Calculated properties

crystal; space group; theory; formation energy from the elements [eV/atom]; measured
MnP-type palladium monosilicide; Pnma; GGA-PBEsol; -0.63; formation enthalpy -57.8 kJ/mol